Simulation summary

Crystal	System	Method	Net spin on all the N atoms [electrons]	Net spin on all the O atoms [electrons]	Net spin on all the Zn atoms [electrons]
B4 zinc monoxide	complex of substitutional nitrogen on the oxygen site and a zinc vacancy, charge state +1, total spin 1, approximate point group C1	DD-PBE0 on HSE06 geometries	0.86	0.96	0.17